compound; symmetry; case; method; remark; lattice thermal conductivity (LTC) at T = 200 K [W/(m K)]; lattice thermal conductivity (LTC) at T = 400 K [W/(m K)]; lattice thermal conductivity (LTC) at T = 600 K [W/(m K)]
GaInO4Zn; R3m; Sn-for-Ga substitution, ordered model, charge +1, no free-carrier scattering, 1e20 defects/cm³, averaged over directions; HSE06 (partly with r2SCAN force constants) + T-matrix and Boltzmann transport; "the same calculation in r2SCAN missed its lab check on dopants that give free carriers; the defect's scattering is probably a little low; the real, disordered material conducts heat much less well"; 40.5; 16.9; 10.7